Computed values

Task: estimate the DFT (LDA) result for carbon on the nitrogen site (site 2 of 2) in beta-silicon nitride (1 in 16).
Answer: net spin moment of the cell 1 μB and largest spin moment on one atom 0.704 μB

Task: estimate the DFT (r2SCAN) result for a neutral silver-site vacancy in silver bifluoride (space group R-3m, rhombohedral) (52-atom cell).
Answer: net spin moment of the cell 0.998 μB and largest spin moment on one atom 0.080 μB

Task: estimate the revPBE result for platinum on the ruthenium site in LiBa3Ru2O9 (space group P6_3/mmc, hexagonal) (1 in 4) (remark: not the ground state).
Answer: net spin moment of the cell 5.978 μB and largest spin moment on one atom 1.357 μB

Task: estimate the DFT (PBE) result for a neutral lithium interstitial in aluminum nitride (space group F-43m, cubic) (32-atom cell) (remark: doubtful).
Answer: net spin moment of the cell 0.171 μB and largest spin moment on one atom 0.003 μB

Task: estimate the WC result for nitrogen on the oxygen site in α-quartz silica (16.7% N).
Answer: net spin moment of the cell 1 μB and largest spin moment on one atom 0.293 μB

Q: What does DFT (PBE) give for a neutral antimony-site vacancy in Na3SbSe3 (space group P2_13, cubic) (28-atom cell)?
A: The net spin moment of the cell is 0.999 μB and the largest spin moment on one atom is 0.192 μB.

Q: What does DFT (PBE) give for In substituting for Zr (8-fold site) in Zr3GeO8 (space group I-42m) (1 in 6) (remark: doubtful: the moment doesn't fit the electron count, so bands are partly filled on this k-mesh)?
A: The net spin moment of the cell is 0.780 μB and the largest spin moment on one atom is 0.066 μB.

Q: What does DFT (PBE) give for Cd substituting for Al (site 1 of 2) in GaAlN2 (space group P3m1) (1 in 8) (remark: doubtful)?
A: The net spin moment of the cell is 0.375 μB and the largest spin moment on one atom is 0.087 μB.

Q: What does DFT (PBE) give for a neutral niobium-site vacancy in Li2SrNb2O7 (space group Cmcm, orthorhombic) (24-atom cell) (remark: doubtful)?
A: The net spin moment of the cell is 5 μB.

Task: estimate the DFT (LDA) result for a neutral phosphorus-site vacancy in zinc-blende aluminum phosphide (32-atom cell) (remark: doubtful: the moment doesn't fit the electron count, so bands are partly filled on this k-mesh).
Answer: net spin moment of the cell 0.883 μB and largest spin moment on one atom 0.144 μB

Task: estimate the r²SCAN+rVV10 result for iron on the silicon site in Mg2GeSiN4 (space group P2_1, monoclinic) (1 in 4).
Answer: net spin moment of the cell 4 μB and largest spin moment on one atom 3.225 μB

Task: estimate the revPBE result for a neutral hydrogen interstitial in Pb2HfZrO6 (space group R3m, rhombohedral) (30-atom cell).
Answer: net spin moment of the cell 1 μB and largest spin moment on one atom 0.317 μB